Calculations on an O atom (neighbours Zn at 2.05 Å (which has 5 O), In at 2.14 Å (5 O), In at 2.17 Å (6 O), In at 2.17 Å (5 O); 3.39 Å from the defect) at an O vacancy (charge +2; the missing O was bonded to 3 In and 1 Zn; nearest metals Zn at 1.3 Å, In at 2.3 Å, In at 2.4 Å, In at 2.9 Å and Zn at 3.2 Å) in amorphous indium zinc oxide with an atomic In:Zn ratio of 5:1 with r2SCAN with half a core hole (remark: such values missed their lab check; a learned potential made the glass; includes a lasting rearrangement of the glass) yield a shift of the onset of the O K-edge absorption (relative to the same atom without the defect) of -0.30 eV and a shift of the centroid of the O K-edge absorption (relative to the same atom without the defect) of -0.08 eV.
Calculations on an O atom (neighbours Zn at 1.86 Å (which has 3 O), Ga at 1.93 Å (4 O), Ga at 1.98 Å (5 O); 3.73 Å from the defect) at an O vacancy (charge +2; the missing O was bonded to 2 In and 1 Zn; nearest metals In at 2.5 Å, Zn at 2.6 Å, In at 2.7 Å, Ga at 3.3 Å and Ga at 3.6 Å) in amorphous InGaZnO4 of low density (4.75 g/cm³) with r2SCAN with a full core hole (remark: such values missed their lab check; a learned potential made the glass; the structure isn't a minimum in HSE06; includes a lasting rearrangement of the glass) yield a shift of the onset of the O K-edge absorption (relative to the same atom without the defect) of 0.76 eV and a shift of the centroid of the O K-edge absorption (relative to the same atom without the defect) of 0.07 eV.
With r2SCAN with half a core hole, we obtain for an O atom (of a hydroxyl; neighbours Ga at 1.84 Å (which has 4 O), Zn at 1.89 Å (4 O); H at 0.987 Å; 0.99 Å from the defect) at interstitial H (charge +1; as a hydroxyl; nearest metals Zn at 2.4 Å, Ga at 2.5 Å, Ga at 2.8 Å, Ga at 2.8 Å and Ga at 2.9 Å) in amorphous Ga-Zn oxide (Ga:Zn = 2:1) (remark: such values missed their lab check; a learned potential made the glass; includes a lasting rearrangement of the glass) a shift of the onset of the O K-edge absorption (relative to the same atom without the defect) of 1.62 eV and a shift of the centroid of the O K-edge absorption (relative to the same atom without the defect) of 1.46 eV.
With r2SCAN with half a core hole, we obtain for an O atom (neighbours Ga at 1.86 Å (which has 5 O), Zn at 1.93 Å (4 O), Zn at 1.95 Å (5 O); 3.22 Å from the defect) at an O vacancy (charge +2; the missing O was bonded to 1 Ga and 3 Zn; nearest metals Ga at 2.5 Å, Zn at 2.6 Å, Zn at 2.7 Å, Zn at 2.8 Å and Ga at 3.6 Å) in amorphous gallium zinc oxide with an atomic Ga:Zn ratio of 1:1 (remark: such values missed their lab check; a learned potential made the glass; includes a lasting rearrangement of the glass) a shift of the onset of the O K-edge absorption (relative to the same atom without the defect) of -0.71 eV and a shift of the centroid of the O K-edge absorption (relative to the same atom without the defect) of -0.11 eV.
With LAK with a full core hole on r2SCAN geometries, we obtain for an O atom (neighbours Ga at 1.90 Å (which has 4 O), Zn at 1.96 Å (4 O), In at 2.13 Å (5 O), Zn at 2.14 Å (4 O); 2.1 Å from the defect) at an O vacancy (charge +2; the missing O was bonded to 1 Ga and 2 Zn; nearest metals Zn at 2.0 Å, Ga at 2.1 Å, Zn at 2.3 Å, In at 3.5 Å and Ga at 3.6 Å) in a-InGaZnO (In:Ga:Zn = 4:2:3) (remark: such values missed their lab check; a learned potential made the glass) a shift of the onset of the O K-edge absorption (relative to the same atom without the defect) of 0.90 eV and a shift of the centroid of the O K-edge absorption (relative to the same atom without the defect) of -0.42 eV.